Simulation summary

Task: estimate the ωB97M-V with measured sublimation enthalpies result for conversion of one MoF6(g) with 3 CH3OH(g) to Mo(s), releasing 3 HCHO(g) and 6 HF(g) (remark: this method missed its lab check).
Answer: ΔH(298 K) of reaction 2.41 eV

Task: estimate the CCSD(T) with measured sublimation enthalpies result for the reaction Ru(dmpd)2(g) + 28 H2O(g) → Ru(s) + 14 CO2(g) + 39 H2(g) (dmpd: 2,4-dimethylpentadienyl).
Answer: ΔH(298 K) of reaction 12.51 eV

Task: estimate the ωB97M-V with measured sublimation enthalpies result for the reaction IrF6(g) + 3 H2O(g) → Ir(s) + 3/2 O2(g) + 6 HF(g) (remark: this method missed its lab check).
Answer: ΔH(298 K) of reaction -0.05 eV